{"compound": "Nb₃Ti₃Zr(110) surface", "space_group": "P2₁/m", "system": "7.7 Å thick film", "method": "HSE06", "remark": "doubtful: it includes the strain energy of another functional's geometry", "surface energy [J/m²]": 2.07}
{"compound": "W₂Ta₂S₅Se₃", "space_group": "P3m1", "system": "neutral Se vacancy (VSe) (site 3 of 3), supercell size: 36 atoms", "method": "r2SCAN+D3(BJ)", "mean outward shift of the defect site's first shell of neighbours [Å]": 0.185, "largest shift of a host atom [Å]": 0.513}
{"compound": "AlRuBa₂O₆", "space_group": "Fm3̄m", "method": "LDA", "remark": "not the ground state", "density of states within about 0.4 eV of the Fermi level [states/eV per atom]": 0.421, "spin polarisation near the Fermi level [%]": 5.35, "largest spin moment on one atom [μB]": 0.999}
{"compound": "Ba2CoAgN", "space_group": "P4/mmm", "system": "B substituting for N, 1 in 6", "method": "r2SCAN+SOC", "remark": "doubtful: it includes the strain energy of another functional's geometry", "substitution energy [eV]": 2.76}